Computed values

Formula, Space group, Functional, Remark, Result
FeK₃O₄, #62, r2SCAN, the magnetic order is undecided, site magnetic moment (max.) 2.05 μB; μ0M 0.26 T; energy change from FM to the most stable non-FM ordering 1 meV per magnetic atom
pyroxene-type GaBiO₃, -, HSE06, -, volume per atom 14.0 Å³/atom